First-principles data

Calculations on GaInS<sub>3</sub> (space group Cmc2<sub>1</sub>, No. 36) with HSE06+D3(BJ) yield a Γ-point frequency of the computational cell's topmost phonon branch of 406.8 1/cm.

Calculations on Ni<sub>4</sub>BiP<sub>3</sub>Te<sub>4</sub> (space group P3m1, No. 156) with r²SCAN+rVV10 yield a volume of 20 A^3/atom.